[HSE06 hybrid DFT] NiWO4 (P2/c): formation energy from the elements = -1.96 eV per atom [observed: formation enthalpy -270.9 kcal/mol, or -1.958 eV/atom (298 K)]